DFT results

compound  system  method  remark  solution energy E_sol with respect to α-alumina and monoclinic ZrO2 [eV per Al]
free-standing (-111) slab of monoclinic (P21/c) ZrO2 with 6 cation layers  with 2 H2O taken up on each face, doped with 2 Al for Zr and 1 O vacancy per 44 Å² cell, dopants in the second cation layer  r2SCAN+rVV10  not checked against measurements  1.102